Task: estimate the GGA-PBEsol result for Sb replacing Sn (SbSn) in Sc<sub>6</sub>AlSn intermetallic (#123) (1-in-4 replacement).
Answer: density of states N(E) averaged over approximately E<sub>F</sub> ± 0.4 eV 1.435 states/eV per atom

Q: What does HISS give for a neutral Sn vacancy defect (VSn) (next to 3 Ge and 1 Sn) in ordered Sn<sub>0.5</sub>Ge<sub>0.25</sub>Si<sub>0.25</sub> (#8) (periodic cell with 24 atoms)?
A: The density of states N(E) averaged over approximately E<sub>F</sub> ± 0.4 eV is 0.133 states/eV per atom.